Calculated properties

| crystal | space group | system | theory | remark | result |
|---|---|---|---|---|---|
| rhombohedral Sr6HoSc(BO3)6 | #148 | calculated at 300 K | DFT-r2SCAN | - | frequency at 50% cumulative lattice thermal conductivity for 100 nm grains 53 cm-1; frequency at 90% cumulative lattice thermal conductivity for 100 nm grains 208 cm-1 |
| chalcopyrite GaAlAs2 | I-42d | - | DFT-r2SCAN | - | formation energy from the elements -0.54 eV atom⁻¹ |
| trigonal BaMnRhO6 | #149 | - | DFT-r2SCAN | - | rms displacement of Ba along c at 298 K 0.077 Å; Ba RMS displacement ⊥ c at 298 K 0.107 Å; rms displacement of Mn along c at 298 K 0.087 Å; Mn RMS displacement ⊥ c at 298 K 0.068 Å; rms displacement of Rh along c at 298 K 0.083 Å; Rh RMS displacement ⊥ c at 298 K 0.064 Å |
| Na3Ca3AlSb4 | P63mc | at 300 K | r2SCAN+rVV10 | - | lattice thermal conductivity 0.96 W m-1 K-1; lattice contribution to thermal conductivity in the isotopically pure limit 0.96 W m-1 K-1; phonon thermal conductivity for a grain size of 100 nm 0.72 W m-1 K-1; lattice thermal diffusivity αL 0.72 mm²/s; volumetric heat capacity at constant volume 1.33 MJ/(m³ K); anharmonic phonon linewidth as a percentage of phonon frequency (weighted by heat capacity) 4.0 |
| monoclinic AsP3 | #8 | holes | HSE06 + spin-orbit coupling | - | peak relaxation-time-normalized power factor at 300 K 9.5 ×10¹⁰ W/(m K² s); peak relaxation-time-normalized power factor at 600 K 22 ×10¹⁰ W/(m K² s); peak relaxation-time-normalized power factor at 900 K 34 ×10¹⁰ W/(m K² s) |
| monoclinic MnPtAsO6 | #15 | - | r2SCAN+U | - | Mn a-axis RMS displacement at 298 K 0.067 Å; rms displacement u_rms of Mn along [010] at T = 298 K 0.058 Å; rms displacement of Mn along c at 298 K 0.069 Å; Pt a-axis RMS displacement at 298 K 0.046 Å; rms displacement u_rms of Pt along [010] at T = 298 K 0.047 Å; rms displacement of Pt along c at 298 K 0.063 Å |
| monoclinic In6Se7 | #11 | calculated at 300 K | r2SCAN+rVV10 | - | third-order anharmonic force in classically sampled thermal configurations as a percent of the harmonic force 20; % of heat-carrying phonon scattering from 4ph processes 15; percentage contribution of tunneling to thermal conductivity 42 |
| tetragonal Ir2ZnB2 | #139 | holes | r2SCAN + spin-orbit coupling | The undoped crystal's own electrons and holes change the coefficient by 10 μV/K or more up to 10²¹ per cm³ at 300 K, up to 10²¹ at 600 K and up to 10²¹ at 900 K, and the second set's often at heavier doping and lower temperature too. Those values hang on the overlap, and on giving electrons and holes the same relaxation time. r2SCAN can close a real gap. HSE06 gives these bands no gap | peak relaxation-time-normalized power factor at 300 K 3.1 ×10¹⁰ W/(m K² s); peak relaxation-time-normalized power factor at 600 K 7.5 ×10¹⁰ W/(m K² s); peak relaxation-time-normalized power factor at 900 K 8.3 ×10¹⁰ W/(m K² s) |
| Ta2NiS5 | Cmcm | electrons | HSE06 + spin-orbit coupling | - | Seebeck coefficient α for a doping density of 1e+18/cm³ at 300 K -628 uV/K; Seebeck coefficient α for a doping density of 1e+19/cm³ at 300 K -430 uV/K; Seebeck coefficient α for a doping density of 1e+20/cm³ at 300 K -236 uV/K; Seebeck coefficient α for a doping density of 1e+21/cm³ at 300 K -48 uV/K |
| pyrochlore Yb2Ru2O7 | - | - | PBEsol+U | - | ε_inf 7.45; lattice contribution to the permittivity ε_latt 11.7; index of refraction (n) 2.73; birefringence Δn 0.000; below-gap reflectance 0.215; electronic polarisability 20.6 Å³ per formula unit |
| monoclinic Ag2GeS3 | #9 | - | HSE06 + spin-orbit coupling | - | S (undoped, highest-σ direction, 900 K) -630 uV/K; undoped Seebeck coefficient along the second-best conducting direction at 900 K -724 uV/K; intrinsic thermopower along the third most conductive direction at 900 K -771 uV/K |
| rhombohedral La3BiS6 | #148 | calculated at 600 K | r2SCAN+rVV10 | - | lattice thermal conductivity along the a axis 1.5 W m-1 K-1; phonon thermal conductivity along b 1.5 W m-1 K-1; c-axis lattice thermal conductivity 1.3 W m-1 K-1 |
| triclinic SrPdVO5 | #2 | calculated at 600 K | DFT-r2SCAN | - | frequency at which the normalised accumulated lattice thermal conductivity reaches 50% 57 cm-1; frequency at which the normalised accumulated lattice thermal conductivity reaches 90% 371 cm-1 |
| rhombohedral MgSc2SnO6 | #146 | electrons | r2SCAN + spin-orbit coupling | - | Seebeck coefficient α for a doping density of 1e+18/cm³ at 300 K -424 uV/K; Seebeck coefficient α for a doping density of 1e+19/cm³ at 300 K -232 uV/K; Seebeck coefficient α for a doping density of 1e+20/cm³ at 300 K -80 uV/K; Seebeck coefficient α for a doping density of 1e+21/cm³ at 300 K -19 uV/K |
| trigonal LiMnVF6 | #150 | calculated at 300 K | r2SCAN+U | - | lattice thermal conductivity 3.3 W m-1 K-1; lattice contribution to thermal conductivity in the isotopically pure limit 3.3 W m-1 K-1; phonon thermal conductivity for a grain size of 100 nm 2.7 W m-1 K-1; lattice thermal diffusivity αL 1.1 mm²/s; volumetric heat capacity at constant volume 3.07 MJ/(m³ K); anharmonic phonon linewidth as a percentage of phonon frequency (weighted by heat capacity) 3.7 |
| monoclinic FeAu3O6 | #12 | calculated at 600 K | r2SCAN+U | - | lattice thermal conductivity 7.7 W m-1 K-1; lattice contribution to thermal conductivity in the isotopically pure limit 7.7 W m-1 K-1; phonon thermal conductivity for a grain size of 100 nm 5.7 W m-1 K-1; lattice thermal diffusivity αL 2.6 mm²/s; volumetric heat capacity at constant volume 2.95 MJ/(m³ K); anharmonic phonon linewidth as a percentage of phonon frequency (weighted by heat capacity) 2.4 |
| AlTaO4 | I41md | - | DFT-r2SCAN | - | elastic modulus c11 470 GPa; elastic modulus c12 52.4 GPa; elastic modulus c13 156 GPa; elastic modulus c33 503 GPa; elastic modulus c44 136 GPa; elastic modulus c66 64.4 GPa |
| double perovskite Sr2LuBiO6 | - | - | DFT-r2SCAN | - | total (electronic + ionic) dielectric constant 18.4 |
| Na3LiWO5 | P-1 | - | DFT-r2SCAN | - | minimum W–O interatomic distance 1.82 Å; minimum Li–O interatomic distance 1.99 Å; minimum Na–O interatomic distance 2.24 Å |
| FeRh2Se4 | C2/m | - | DFT-r2SCAN | - | root-mean-square displacement of Fe along one axis at 0 K 0.051 Å; root-mean-square displacement of Rh along one axis at 0 K 0.035 Å; root-mean-square displacement of Se along one axis at 0 K 0.040 Å |
| rhombohedral Co2FeSnO6 | #146 | - | r2SCAN+U | - | root-mean-square displacement of Co along one axis at 298 K 0.060 Å; root-mean-square displacement of Fe along one axis at 298 K 0.062 Å; root-mean-square displacement of Sn along one axis at 298 K 0.055 Å; root-mean-square displacement of O along one axis at 298 K 0.068 Å |
| tetragonal Zr2Ni2AlSb | #122 | calculated at 300 K | DFT-r2SCAN | - | frequency at 50% cumulative lattice thermal conductivity for 100 nm grains 93 cm-1; frequency at 90% cumulative lattice thermal conductivity for 100 nm grains 170 cm-1 |
| antifluorite K2ReBr6 | #225 | - | r2SCAN+rVV10 | has imaginary modes | softest phonon mode frequency (negative if unstable) -27 cm-1; high-frequency edge of the phonon DOS 240 cm-1; maximum ωLO(Γ) 235 cm-1 |
| tetragonal Cu2S | #96 | - | DFT-r2SCAN | - | highest polar LO phonon frequency 326 cm-1 |
| monoclinic Cs3VO(CO3)(O2)2 | #8 | holes | r2SCAN + spin-orbit coupling | The holes are so heavy that they may hop rather than move in bands, which the calculation assumes | Seebeck coefficient α for a doping density of 1e+18/cm³ at 600 K 785 uV/K; Seebeck coefficient α for a doping density of 1e+19/cm³ at 600 K 587 uV/K; Seebeck coefficient α for a doping density of 1e+20/cm³ at 600 K 388 uV/K; Seebeck coefficient α for a doping density of 1e+21/cm³ at 600 K 180 uV/K |
| cubic ThRu4P12 | #204 | - | DFT-r2SCAN | - | mean atomic volume 15.5 Å^3/atom |
| rhombohedral BiSc(BO3)2 | #148 | holes | r2SCAN + spin-orbit coupling | - | Seebeck coefficient α for a doping density of 1e+18/cm³ at 900 K 831 uV/K; Seebeck coefficient α for a doping density of 1e+19/cm³ at 900 K 632 uV/K; Seebeck coefficient α for a doping density of 1e+20/cm³ at 900 K 434 uV/K; Seebeck coefficient α for a doping density of 1e+21/cm³ at 900 K 235 uV/K |
| monoclinic Ca2NbN3 | #15 | electrons | r2SCAN + spin-orbit coupling | - | peak relaxation-time-normalized power factor at 300 K 7.0 ×10¹⁰ W/(m K² s); peak relaxation-time-normalized power factor at 600 K 19 ×10¹⁰ W/(m K² s); peak relaxation-time-normalized power factor at 900 K 34 ×10¹⁰ W/(m K² s) |
| orthorhombic AgPSe2 | #19 | - | r2SCAN+rVV10 and r2SCAN | - | elastic modulus c11 17.0 GPa; elastic modulus c12 4.0 GPa; elastic modulus c13 1.3 GPa; elastic modulus c22 6.9 GPa; elastic modulus c23 8.0 GPa; elastic modulus c33 25.3 GPa |
| tetragonal Rb2PdI2Br4 | #139 | holes | HSE06 + spin-orbit coupling | - | peak relaxation-time-normalized power factor at 300 K 10 ×10¹⁰ W/(m K² s); peak relaxation-time-normalized power factor at 600 K 26 ×10¹⁰ W/(m K² s); peak relaxation-time-normalized power factor at 900 K 39 ×10¹⁰ W/(m K² s) |
| trigonal AgZnFeF6 | #163 | - | r2SCAN+U and HSE06 | - | position of the strongest infrared absorption band 357 cm-1; integrated intensity of the strongest infrared absorption band 634 km/mol; total IR intensity 2256 km/mol; highest polar LO phonon frequency 544 cm-1 |
| triclinic NiGa(BO3)2 | #2 | calculated at 300 K | r2SCAN+U | - | lattice thermal conductivity along the a axis 16 W m-1 K-1; phonon thermal conductivity along b 14 W m-1 K-1; c-axis lattice thermal conductivity 13 W m-1 K-1 |